Relaxed structures from a DFT study of these cases:
- N on O's site with added H near the interface of amorphous HfO2 on amorphous In3GaZn2O8
- N on O's site near the interface of amorphous HfO2 on amorphous In3GaZn2O8

They can include metastable forms and reference structures, such as a clean host or a free molecule. Learned potentials proposed many of the starting structures, and made any amorphous part.

A periodic cell (Ga10HHf40In30NO159Zn20, charge +4, net moment 2 μB), relaxed in r2SCAN:
261
Lattice="11 0 0 0 11 0 0 0 26.6804" pbc="T T T"
O 4.302 5.778 0.34
In 1.699 9.304 0.28
O 5.062 0.011 0.509
Ga 0.816 4.119 0.747
O 3.448 8.299 0.748
O 10.495 5.433 0.897
In 9.613 1.859 0.968
Zn 5.072 1.894 1.054
O 0.375 7.832 1.134
O 6.965 5.33 1.441
Zn 6.895 7.438 1.43
O 7.413 9.663 1.48
O 8.842 7.366 1.598
In 9.623 9.416 1.819
O 0.555 2.649 1.901
O 0.718 10.246 1.941
In 1.871 0.998 2.036
O 1.921 5.056 2.02
In 4.851 9.535 1.992
In 3.658 6.52 2.146
Zn 7.23 0.424 2.273
In 8.864 5.282 2.313
O 3.566 2.209 2.377
Ga 0.728 6.49 2.395
O 9.241 0.425 2.495
O 6.377 2.264 2.547
Zn 5.918 4.118 2.473
O 9.12 3.221 2.755
O 5.385 7.631 2.775
O 3.157 10.467 2.976
Zn 3.019 3.808 3.317
O 2.111 7.347 3.315
O 4.593 5.028 3.496
O 5.836 10.711 3.554
O 10.529 5.888 3.659
In 1.591 9.271 3.733
Zn 4.352 0.948 3.756
Zn 7.77 2.393 3.947
In 10.986 3.47 3.938
O 10.312 9.11 3.914
O 0.748 1.342 4.218
O 7.925 5.629 4.229
In 10.033 0.163 4.527
In 5.836 6.575 4.637
In 9.293 7.382 4.668
O 1.871 3.851 4.883
O 7.337 8.082 4.916
O 8.087 0.685 4.969
In 6.73 9.951 5.319
O 3.653 1.523 5.416
O 7.122 3.061 5.667
O 9.837 3.659 5.654
O 3.93 6.901 5.711
Ga 8.137 4.638 5.823
O 1.966 9.234 5.79
In 1.656 1.505 6.138
In 2.679 5.276 6.19
O 6.347 5.454 6.323
O 4.82 9.794 6.316
O 10.841 0.134 6.516
O 10.011 7.959 6.537
Ga 3.504 8.489 6.501
Zn 5.532 3.542 6.721
Ga 4.362 0.527 6.792
Zn 0.401 9.233 6.916
In 7.712 1.424 6.978
O 7.558 10.349 7.217
O 3.871 4.139 7.428
O 8.854 5.36 7.429
O 5.66 1.586 7.503
O 1.087 5.53 7.471
In 10.602 3.998 7.656
O 2.838 0.553 7.805
O 0.947 2.366 7.949
Ga 9.247 7.097 7.912
O 9.158 2.298 8.139
Zn 6.607 6.027 8.089
O 3.146 8.18 8.331
In 10.501 0.604 8.553
O 6.529 4.057 8.742
O 7.641 7.605 8.72
O 0.682 9.726 8.842
Zn 1.359 6.432 9.098
In 7.156 9.769 9.136
O 10.414 7.013 9.336
In 2.772 10.068 9.267
Zn 2.274 2.119 9.37
In 4.546 4.429 9.383
Zn 5.48 1.274 9.519
O 4.953 10.321 9.688
O 7.351 0.979 9.753
In 8.163 3.354 9.756
O 10.177 4.267 9.819
O 5.474 6.391 9.783
O 9.244 9.956 9.772
O 4.16 2.53 10.055
O 2.922 5.495 10.218
In 3.752 7.443 10.249
Ga 10.711 8.751 10.226
O 10.626 1.166 10.527
O 2.454 0.472 10.728
O 1.48 7.673 10.662
In 7.225 7.08 10.828
Ga 9.912 5.86 10.889
O 1.797 3.003 11.183
O 6.711 9.037 11.177
In 8.717 0.503 11.255
O 8.096 5.227 11.252
O 9.281 7.599 11.477
In 10.777 3.002 11.635
Ga 5.17 10.018 11.637
O 8.678 2.626 11.673
O 3.679 8.816 11.779
Zn 0.912 0.325 11.859
In 3.557 1.849 12.026
O 0.187 9.538 11.982
In 2.311 4.795 12.095
O 5.415 0.837 12.223
O 0.074 5.17 12.216
In 1.692 8.185 12.739
Zn 8.025 3.962 12.909
O 5.723 6.376 12.858
O 3.837 3.64 13.129
In 9.529 8.861 13.149
O 8.478 10.671 13.129
O 10.94 1.436 13.191
N 6.152 5.331 13.405
H 8.005 6.893 13.417
O 2.612 0.787 13.638
O 2.373 6.301 13.6
O 5.36 9.853 13.606
O 6.788 2.717 13.829
O 10.885 7.483 13.943
O 7.888 7.647 14.017
Zn 5.938 8.109 14.008
O 1.251 3.721 14.132
Hf 6.15 0.771 14.248
O 9.284 4.516 14.341
Hf 0.123 5.527 14.37
Zn 3.52 10.21 14.409
Zn 9.433 0.695 14.591
Ga 2.99 3.789 14.776
O 2.346 8.706 14.753
Hf 1.049 1.434 14.892
Hf 6.007 3.907 15.259
O 0.075 10.609 15.285
O 7.711 0.394 15.497
O 4.943 2.09 15.473
Hf 3.105 6.893 15.524
O 4.165 4.976 15.56
O 4.934 7.787 15.615
O 10.296 2.204 15.729
Zn 8.441 6.803 15.693
O 1.516 5.676 16.04
O 5.245 10.634 15.969
O 7.029 5.456 16.109
O 2.485 0.048 16.206
O 2.433 2.619 16.18
O 10.044 5.919 16.212
O 7.416 2.876 16.424
Hf 9.232 3.835 16.376
Hf 1.105 9.598 16.708
Hf 4.082 0.987 16.965
O 7.505 7.947 16.979
Hf 5.667 8.947 17.154
O 2.306 7.856 17.282
Hf 7.704 1.051 17.39
O 10.567 8.252 17.41
O 10.95 4.086 17.653
Hf 0.505 6.414 17.722
O 9.3 10.713 17.742
Hf 1.803 3.41 17.956
O 8.491 4.702 18.137
Hf 6.92 5.945 18.119
O 5.839 1.324 18.274
O 9.16 2.131 18.299
O 5.107 7.468 18.368
Hf 8.833 8.825 18.407
O 7.002 10.018 18.443
O 4.237 10.069 18.387
O 5.59 4.562 18.508
O 1.1 10.594 18.47
O 3.366 2.129 18.607
O 2.042 5.196 18.779
O 0.871 2.062 19.099
Hf 10.365 0.571 19.273
O 8.089 7.161 19.431
Hf 3.451 8.201 19.423
Hf 9.847 3.728 19.495
O 10.527 5.92 19.505
Hf 5.199 2.968 19.572
O 1.373 7.751 19.747
O 9.852 9.473 20.044
Hf 5.772 10.679 20.029
Hf 2.398 0.742 20.067
O 6.829 2.612 20.535
O 4.439 1.087 20.674
O 9.747 1.983 20.727
O 8.515 4.608 20.69
Hf 1.386 5.823 20.706
O 3.511 6.615 20.666
O 2.604 9.78 20.727
O 4.931 9.053 20.83
O 0.551 0.22 21.006
O 0.368 4.016 20.999
Hf 9.134 6.44 21.117
O 4.288 3.785 21.165
Hf 0.591 9.111 21.217
O 7.226 10.693 21.32
O 2.235 1.979 21.678
O 10.975 7.025 21.873
Hf 0.238 2.174 22.117
Hf 7.428 3.614 22.124
O 7.938 7.71 22.094
Hf 4.285 5.589 22.296
O 6.306 5.323 22.366
O 2.142 5.673 22.563
Hf 3.8 9.193 22.618
Hf 4.083 2.205 22.687
Hf 8.135 9.626 22.673
O 1.874 8.606 22.813
O 10.146 9.456 22.807
O 4.155 0.084 23.096
O 8.735 5.381 23.063
O 6.122 2.43 23.263
O 8.855 2.665 23.301
O 4.724 7.455 23.263
O 3.945 4.097 23.639
O 0.548 0.72 23.729
O 0.398 3.3 23.81
Hf 7.185 6.678 23.827
Hf 1.279 6.925 23.878
O 7.212 8.733 24.26
O 8.566 10.996 24.257
O 3.164 1.867 24.55
Hf 9.687 4.245 24.56
Hf 7.464 1.76 24.727
Hf 10.449 10.29 24.716
O 6.085 0.246 24.922
O 10.853 5.957 24.9
O 3.665 9.25 24.857
O 5.679 5.846 24.983
O 2.751 6.355 25.056
Hf 4.083 0.161 25.277
Hf 1.133 1.928 25.286
O 0.541 8.546 25.253
O 7.992 3.583 25.492
O 8.339 6.348 25.493
Hf 3.832 4.349 25.622
Hf 4.422 7.439 25.637
Hf 7.231 9.94 26.099
O 10.815 0.592 26.219
O 10.555 3.155 26.191
O 9.242 9.196 26.218
O 5.278 3.163 26.319
O 2.133 3.549 26.275
Zn 6.716 4.765 26.307
Hf 9.979 7.167 26.369
O 2.361 0.365 26.522
O 6.016 8.313 26.551
O 7.886 1.014 26.667

A periodic cell (Ga10HHf40In30NO159Zn20, charge +4, net moment 2 μB), relaxed in r2SCAN:
261
Lattice="11 0 0 0 11 0 0 0 26.6804" pbc="T T T"
O 4.317 5.75 0.329
In 1.714 9.287 0.293
O 5.074 10.998 0.506
Ga 0.837 4.105 0.742
O 3.47 8.28 0.728
O 10.498 5.408 0.889
In 9.628 1.846 0.971
Zn 5.068 1.883 1.055
O 0.391 7.812 1.135
O 6.974 5.317 1.431
Zn 6.904 7.421 1.422
O 7.412 9.655 1.474
O 8.852 7.357 1.59
In 9.625 9.405 1.816
O 0.558 2.643 1.902
O 0.714 10.232 1.935
O 1.929 5.054 2.009
In 4.85 9.527 1.992
In 1.858 0.986 2.057
In 3.658 6.505 2.129
Zn 7.227 0.413 2.286
In 8.867 5.279 2.316
O 3.56 2.195 2.374
Ga 0.734 6.479 2.404
O 9.234 0.415 2.493
O 6.382 2.262 2.53
Zn 5.918 4.118 2.473
O 9.116 3.215 2.755
O 5.384 7.621 2.756
O 3.144 10.443 2.971
Zn 3.017 3.797 3.319
O 2.12 7.343 3.311
O 4.587 5.025 3.491
O 5.818 10.709 3.553
O 10.521 5.894 3.659
In 1.573 9.259 3.747
Zn 4.327 0.932 3.761
In 10.963 3.467 3.949
O 10.298 9.11 3.911
Zn 7.75 2.412 3.952
O 0.71 1.336 4.219
O 7.907 5.647 4.223
In 9.992 0.159 4.533
In 5.805 6.596 4.638
In 9.265 7.389 4.664
O 1.847 3.868 4.86
O 7.307 8.104 4.904
O 8.048 0.702 4.971
In 6.69 9.963 5.337
O 3.577 1.497 5.397
O 7.082 3.097 5.657
O 9.807 3.694 5.658
O 3.894 6.923 5.717
Ga 8.103 4.668 5.829
O 1.906 9.234 5.809
In 1.594 1.492 6.153
In 2.626 5.301 6.172
O 6.317 5.495 6.328
O 4.771 9.79 6.334
O 10.773 0.16 6.526
O 9.941 8.003 6.533
Ga 3.446 8.494 6.529
Zn 5.497 3.591 6.733
Ga 4.296 0.527 6.783
Zn 0.334 9.267 6.936
In 7.653 1.463 6.981
O 7.494 10.39 7.227
O 3.815 4.169 7.411
O 8.808 5.401 7.43
O 5.588 1.617 7.459
O 1.047 5.581 7.456
In 10.563 4.05 7.664
O 2.773 0.545 7.797
O 0.881 2.39 7.942
Ga 9.168 7.147 7.91
O 9.089 2.357 8.136
Zn 6.536 6.085 8.103
O 3.037 8.176 8.36
In 10.405 0.653 8.569
O 6.436 4.104 8.73
O 7.571 7.658 8.732
O 0.574 9.779 8.863
Zn 1.337 6.595 9.031
In 7.069 9.816 9.142
O 10.379 7.071 9.297
In 2.672 10.082 9.286
Zn 2.179 2.169 9.372
In 4.454 4.498 9.37
Zn 5.383 1.341 9.459
O 7.251 1.084 9.714
O 4.867 10.39 9.69
In 8.086 3.436 9.755
O 10.122 4.303 9.803
O 5.396 6.456 9.783
O 9.137 10.053 9.775
O 4.069 2.584 10.038
O 2.834 5.571 10.209
In 3.693 7.496 10.328
Ga 10.572 8.814 10.255
O 10.492 1.248 10.544
O 2.333 0.52 10.7
O 1.397 7.796 10.674
Ga 9.859 5.926 10.833
In 7.142 7.146 10.886
In 8.569 0.621 11.244
O 1.696 3.03 11.177
O 8.052 5.3 11.154
O 6.632 9.122 11.19
O 9.229 7.687 11.398
In 10.662 3.085 11.641
Ga 5.096 10.098 11.64
O 8.535 2.751 11.731
Zn 0.792 0.371 11.84
O 3.581 8.94 11.788
In 3.476 1.85 11.988
O 0.001 9.617 12.049
In 2.24 4.815 12.068
O 0.005 5.244 12.179
O 5.379 0.896 12.279
In 1.527 8.217 12.749
O 5.765 6.58 12.751
Zn 7.909 4.199 12.934
O 3.831 3.631 13.071
In 9.302 8.869 13.138
O 8.191 10.833 13.104
O 10.826 1.503 13.187
N 6.191 5.518 13.303
H 5.754 3.132 13.37
O 2.37 6.35 13.541
O 2.474 0.799 13.556
O 5.215 9.914 13.676
O 6.539 2.928 13.924
O 10.794 7.499 13.91
O 1.245 3.789 14.017
Zn 5.987 8.196 14.031
O 7.839 8.017 14.24
Hf 6.259 0.619 14.274
O 9.263 4.544 14.323
Hf 0.078 5.57 14.337
Zn 3.365 10.236 14.304
Zn 9.464 0.749 14.474
Ga 2.973 3.821 14.706
O 2.244 8.698 14.766
Hf 1.014 1.52 14.853
O 0.155 10.705 15.333
O 7.884 0.413 15.481
Zn 8.441 6.756 15.453
Hf 3.097 6.912 15.48
O 4.981 1.919 15.589
O 4.125 4.968 15.577
O 4.937 7.763 15.622
O 10.307 2.277 15.707
Hf 5.878 3.84 15.924
O 1.499 5.709 15.97
O 2.34 2.669 16.085
O 7.16 5.354 16.115
O 5.645 10.532 16.097
O 10.024 5.91 16.225
O 2.692 10.916 16.169
Hf 9.234 3.856 16.357
O 7.513 2.743 16.472
Hf 1.16 9.582 16.669
Hf 4.27 0.709 17.038
O 7.582 7.712 17.092
Hf 5.798 8.765 17.171
O 2.398 7.815 17.296
Hf 7.812 0.9 17.405
O 10.674 8.208 17.407
O 10.986 4.049 17.641
Hf 0.543 6.349 17.692
O 9.404 10.59 17.745
Hf 1.844 3.329 17.919
O 5.638 4.237 18.019
Hf 7.025 5.908 18.142
O 8.52 4.599 18.201
O 5.973 1.181 18.376
O 9.226 1.996 18.355
O 5.219 7.274 18.411
Hf 8.938 8.709 18.426
O 4.373 9.907 18.364
O 1.21 10.582 18.442
O 3.427 2.001 18.518
O 7.125 9.863 18.497
O 2.103 5.122 18.736
O 0.918 2.02 19.108
Hf 10.44 0.49 19.284
Hf 3.512 8.111 19.398
Hf 5.241 2.873 19.53
Hf 9.93 3.635 19.498
O 10.599 5.873 19.509
O 8.16 7.057 19.485
O 1.454 7.696 19.762
Hf 5.877 10.586 20.034
Hf 2.462 0.689 20.051
O 9.934 9.387 20.057
O 6.889 2.711 20.474
O 4.53 1.052 20.63
O 3.58 6.527 20.633
O 8.659 4.532 20.742
Hf 1.458 5.753 20.68
O 2.695 9.725 20.695
O 9.829 1.902 20.756
O 5.01 8.977 20.834
O 0.639 0.152 21.005
O 0.452 3.954 20.994
O 4.35 3.764 21.09
Hf 9.222 6.377 21.156
Hf 0.677 9.052 21.225
O 7.311 10.688 21.326
O 2.311 1.933 21.655
O 0.056 6.972 21.889
Hf 0.318 2.125 22.123
Hf 7.483 3.608 22.134
O 8.017 7.673 22.103
O 6.359 5.307 22.335
Hf 4.337 5.554 22.289
O 2.202 5.638 22.548
Hf 3.873 9.157 22.611
Hf 4.144 2.164 22.67
Hf 8.212 9.59 22.668
O 1.952 8.566 22.811
O 10.219 9.416 22.814
O 4.212 0.057 23.072
O 8.764 5.349 23.086
O 6.178 2.387 23.225
O 8.903 2.637 23.307
O 4.789 7.414 23.252
O 4.003 4.047 23.607
O 0.611 0.683 23.734
O 0.449 3.265 23.808
Hf 7.212 6.666 23.827
Hf 1.314 6.886 23.862
O 7.254 8.722 24.241
O 8.618 10.968 24.245
O 3.212 1.838 24.535
Hf 9.736 4.202 24.561
Hf 7.512 1.728 24.715
Hf 10.497 10.263 24.722
O 3.729 9.22 24.834
O 6.122 0.225 24.918
O 10.886 5.928 24.895
O 5.706 5.802 24.971
O 2.796 6.312 25.025
O 0.583 8.515 25.249
Hf 4.12 0.132 25.272
Hf 1.179 1.895 25.297
O 8.024 3.556 25.484
O 8.357 6.35 25.493
Hf 3.863 4.321 25.6
Hf 4.453 7.407 25.632
Hf 7.265 9.917 26.091
O 10.847 0.571 26.221
O 10.591 3.125 26.187
O 9.276 9.179 26.218
O 5.301 3.139 26.31
O 2.165 3.527 26.275
Zn 6.746 4.73 26.303
Hf 10.005 7.141 26.366
O 2.389 0.337 26.507
O 6.054 8.281 26.521
O 7.926 0.989 26.649

A periodic cell (Ga10HHf40In30NO159Zn20, charge +3, net moment 1 μB), relaxed in r2SCAN:
261
Lattice="11 0 0 0 11 0 0 0 26.6804" pbc="T T T"
O 4.307 5.742 0.32
In 1.714 9.287 0.297
O 5.075 10.983 0.489
Ga 0.827 4.104 0.737
O 3.472 8.274 0.716
O 10.478 5.395 0.865
In 9.616 1.843 0.969
Zn 5.062 1.869 1.055
O 0.396 7.794 1.121
O 6.965 5.307 1.422
Zn 6.898 7.414 1.415
O 7.403 9.655 1.466
O 8.847 7.352 1.566
In 9.62 9.396 1.815
O 0.54 2.64 1.885
O 0.708 10.223 1.926
O 1.919 5.049 2.005
In 4.843 9.524 1.994
In 1.832 0.987 2.099
In 3.658 6.494 2.126
Zn 7.231 0.392 2.331
In 8.86 5.277 2.31
O 3.549 2.191 2.366
Ga 0.736 6.479 2.408
O 9.232 0.406 2.486
O 6.369 2.243 2.531
Zn 5.92 4.106 2.48
O 9.101 3.21 2.743
O 5.383 7.613 2.741
O 3.139 10.44 2.966
Zn 3.013 3.788 3.33
O 2.123 7.344 3.306
O 4.581 5.017 3.484
O 10.516 5.883 3.649
O 5.809 10.69 3.562
Zn 4.334 0.935 3.753
In 1.569 9.257 3.758
In 10.948 3.47 3.946
O 10.293 9.096 3.903
Zn 7.746 2.415 3.954
O 0.713 1.332 4.197
O 7.896 5.64 4.215
In 9.992 0.151 4.533
In 5.799 6.593 4.637
In 9.262 7.384 4.675
O 1.838 3.844 4.872
O 7.301 8.097 4.904
O 8.042 0.698 4.963
O 3.584 1.5 5.388
In 6.688 9.954 5.354
O 7.07 3.097 5.656
O 9.794 3.699 5.658
O 3.895 6.919 5.712
Ga 8.091 4.67 5.831
O 1.908 9.229 5.817
In 1.596 1.535 6.139
In 2.619 5.3 6.173
O 6.31 5.493 6.331
O 4.769 9.786 6.357
O 10.784 0.178 6.519
O 9.935 8.017 6.54
Ga 3.446 8.484 6.533
Zn 5.487 3.591 6.736
Ga 4.292 0.53 6.778
Zn 0.33 9.281 6.933
In 7.651 1.464 6.975
O 7.505 10.39 7.237
O 3.799 4.158 7.416
O 8.801 5.41 7.433
O 5.585 1.616 7.465
O 1.036 5.595 7.451
In 10.558 4.062 7.663
O 2.774 0.574 7.803
O 0.876 2.404 7.948
Ga 9.168 7.155 7.917
O 9.079 2.367 8.139
Zn 6.53 6.091 8.105
O 3.016 8.165 8.364
In 10.403 0.668 8.558
O 6.425 4.115 8.735
O 7.569 7.662 8.742
O 0.565 9.793 8.863
Zn 1.348 6.632 9.011
In 7.066 9.817 9.152
O 10.383 7.078 9.304
In 2.662 10.092 9.267
Zn 2.19 2.174 9.364
In 4.441 4.509 9.37
Zn 5.372 1.336 9.456
O 7.239 1.081 9.721
O 4.854 10.377 9.711
In 8.074 3.441 9.754
O 10.115 4.311 9.808
O 5.391 6.465 9.795
O 9.131 10.052 9.794
O 4.071 2.589 10.047
O 2.824 5.591 10.212
In 3.692 7.519 10.339
Ga 10.573 8.822 10.261
O 10.49 1.25 10.541
O 2.338 0.513 10.711
O 1.392 7.828 10.683
Ga 9.861 5.933 10.835
In 7.136 7.146 10.888
In 8.564 0.625 11.242
O 1.698 3.031 11.182
O 8.052 5.303 11.167
O 6.63 9.121 11.218
O 9.226 7.686 11.406
In 10.66 3.091 11.619
O 8.534 2.753 11.731
Ga 5.089 10.095 11.656
Zn 0.785 0.374 11.827
O 3.594 8.918 11.855
In 3.477 1.852 11.991
In 2.241 4.823 12.062
O 10.988 9.629 12.07
O 0.008 5.247 12.186
O 5.377 0.896 12.292
O 5.765 6.561 12.782
In 1.524 8.226 12.758
Zn 7.922 4.205 12.931
O 3.832 3.64 13.073
In 9.29 8.873 13.137
O 8.173 10.85 13.11
O 10.823 1.514 13.178
N 6.207 5.512 13.34
H 5.774 3.123 13.363
O 2.482 0.813 13.575
O 2.35 6.343 13.56
O 5.221 9.924 13.705
O 6.552 2.922 13.925
O 10.786 7.503 13.922
O 1.246 3.782 14.031
Zn 5.982 8.197 14.027
Hf 6.281 0.617 14.269
O 9.265 4.56 14.33
Hf 0.086 5.577 14.34
O 7.835 8.035 14.261
Zn 3.362 10.237 14.304
Zn 9.473 0.755 14.465
Ga 2.981 3.826 14.707
Hf 1.009 1.557 14.835
O 2.236 8.697 14.781
O 0.177 10.731 15.342
Zn 8.452 6.759 15.45
O 7.91 0.42 15.484
Hf 3.098 6.915 15.488
O 4.986 1.928 15.592
O 4.129 4.973 15.584
O 4.936 7.773 15.628
O 10.302 2.291 15.704
Hf 5.885 3.842 15.913
O 1.505 5.707 15.981
O 2.349 2.668 16.088
O 7.173 5.355 16.12
O 5.69 10.549 16.123
O 10.03 5.915 16.234
O 2.732 10.883 16.187
Hf 9.233 3.864 16.36
O 7.512 2.745 16.477
Hf 1.169 9.591 16.662
Hf 4.288 0.715 17.04
O 7.588 7.712 17.095
Hf 5.807 8.767 17.173
O 2.409 7.81 17.308
Hf 7.814 0.895 17.403
O 10.685 8.212 17.408
O 10.989 4.047 17.643
Hf 0.551 6.354 17.698
O 9.409 10.586 17.744
Hf 1.848 3.329 17.919
O 5.64 4.239 18.016
Hf 7.028 5.907 18.143
O 8.523 4.596 18.206
O 5.981 1.182 18.387
O 9.23 1.991 18.353
O 5.229 7.273 18.415
Hf 8.945 8.706 18.426
O 4.388 9.903 18.37
O 1.217 10.585 18.442
O 3.432 2.001 18.518
O 7.135 9.86 18.508
O 2.111 5.119 18.739
O 0.922 2.019 19.106
Hf 10.445 0.487 19.281
Hf 3.516 8.11 19.394
Hf 5.244 2.877 19.528
Hf 9.935 3.63 19.497
O 10.603 5.87 19.509
O 8.167 7.053 19.484
O 1.456 7.692 19.76
Hf 2.466 0.689 20.049
Hf 5.881 10.587 20.035
O 9.938 9.386 20.057
O 6.892 2.72 20.471
O 4.533 1.054 20.63
O 3.583 6.529 20.632
O 8.666 4.527 20.739
Hf 1.461 5.749 20.68
O 2.7 9.723 20.688
O 9.834 1.897 20.752
O 5.018 8.976 20.837
O 0.644 0.148 21.003
O 0.455 3.952 20.991
O 4.347 3.766 21.084
Hf 9.226 6.372 21.158
Hf 0.682 9.05 21.223
O 7.317 10.693 21.325
O 2.311 1.932 21.652
O 0.06 6.969 21.887
Hf 0.318 2.121 22.127
Hf 7.488 3.612 22.134
O 8.02 7.67 22.096
O 6.36 5.307 22.326
Hf 4.339 5.554 22.289
O 2.203 5.636 22.544
Hf 3.88 9.153 22.609
Hf 4.144 2.163 22.667
Hf 8.22 9.587 22.659
O 1.958 8.562 22.803
O 10.228 9.409 22.807
O 4.206 0.056 23.064
O 8.762 5.347 23.078
O 6.18 2.384 23.211
O 4.799 7.41 23.245
O 8.915 2.633 23.293
O 4.004 4.045 23.6
O 0.611 0.682 23.73
O 0.456 3.265 23.801
Hf 7.208 6.669 23.825
Hf 1.313 6.886 23.86
O 7.257 8.725 24.228
O 8.627 10.967 24.224
O 3.216 1.841 24.529
Hf 9.74 4.197 24.557
Hf 7.517 1.719 24.701
Hf 10.497 10.257 24.722
O 3.739 9.214 24.821
O 6.123 0.222 24.901
O 10.885 5.924 24.884
O 5.703 5.793 24.964
O 2.798 6.308 25.012
O 0.585 8.511 25.241
Hf 4.118 0.128 25.266
Hf 1.179 1.885 25.301
O 8.012 3.558 25.455
O 8.356 6.35 25.477
Hf 3.859 4.311 25.596
Hf 4.452 7.401 25.633
Hf 7.26 9.919 26.089
O 10.843 0.563 26.215
O 10.581 3.111 26.17
O 9.271 9.177 26.205
O 5.293 3.128 26.305
O 2.154 3.53 26.265
Zn 6.737 4.715 26.299
Hf 10.001 7.136 26.36
O 2.384 0.329 26.482
O 6.064 8.267 26.499
O 7.929 0.987 26.622
